DFT results

monoclinic Al₅Cu₂AgCo₂ [Cm], (010)-oriented surface, film thickness 6.0 Å
functional: r2SCAN meta-GGA
surface energy: 1.6 J/m²

orthorhombic Y₃GeC [Cmcm], (100)-oriented surface, film thickness 3.7 Å
functional: DFT-LDA
remark: doubtful: it includes the strain energy of another functional's geometry
surface energy: 1.3 J/m²

rhombohedral Cu₇Nb₆ [R3̄m], (101̄1)-oriented surface, film thickness 8.4 Å
functional: DFT (PBEsol)
surface energy: 2.4 J/m²

orthorhombic Pt₂Nb [Immm], (110)-oriented surface, film thickness 11.4 Å
functional: DFT (PBEsol)
surface energy: 2.2 J/m²

tetragonal RbCsBr₂F₂ [I4mm], (100)-oriented surface, film thickness 6.2 Å
functional: r2SCAN+D3(BJ)
surface energy: 0.4 J/m²

tetragonal FeRuSrGe₂ [I4̄m2], (100)-oriented surface, film thickness 6.1 Å
functional: r2SCAN meta-GGA
surface energy: 1.3 J/m²

tetragonal CuCo₅Ti₄ [P4/mmm], (110)-oriented surface, film thickness 8.4 Å
functional: EAM (force field)
surface energy: 1.7 J/m²

TaRhGe [Pnma], (010) surface, 7.7 Å film
functional: HSE06 hybrid DFT
remark: doubtful: it includes the strain energy of another functional's geometry
surface energy: 2.7 J/m²